Within SevenNet-0 (machine-learned potential), CaMgCd2Al2 (P-3m1) (remark: without LO-TO splitting) is found to have a highest zone-center phonon frequency of 233 cm-1.